First-principles data

| Formula | Space group | Method | Remark | ω_max(Γ) [1/cm] |
|---|---|---|---|---|
| HfZrPb2O6 | R3m | SevenNet-0 (machine-learned potential) | without LO-TO splitting | 768 |
| SrPbFeBiO6 | F-43m | DFT-r2SCAN | not the ground state; doubtful: the run may have ended in a false, metastable or unconverged electronic or spin state; without LO-TO splitting | 439 |